Computed values

lanthanum yttrium oxide (LaYO3) (Cm) was studied in r2SCAN, where its volume equals 15.4 Å³/atom.

Within r2SCAN+rVV10, FeAlSb (P4/mbm) is found to have a largest atomic magnetic moment of 2.34 Bohr magnetons, a saturation magnetisation μ_0M_s of 0.49 T, an unsigned degree of spin polarisation at EF of 9 % and a FM stabilisation energy against the most favourable competing order of 20 meV per magnetic atom.